Computed values

Compound, Symmetry, System, Functional, Remark, Result
O vacancy near the interface of SiO2 on Si3N4 (model 2), -, "within a-SiO2, 0.6 Å beyond interface 1, first shell of 2 Si", HISS, one site in one model; the same calculation in HSE06 missed its lab check, U_eff (q = +1) -0.06 eV; U_eff (q = 0) 2.84 eV; U_eff (q = -1) 1.40 eV
V2N, P-31m, "F at a vacancy trap on the V sublattice, F coordination: 3 V + 1 N, incl. E_f of the V vacancy, μ_F from F2(g), μ_V from elemental V", PBEsol on rescaled r2SCAN geometries, not checked against measurements, solution energy without ZPE correction 0.77 eV; ZPE-corrected solution energy (ZPE from r2SCAN) 0.79 eV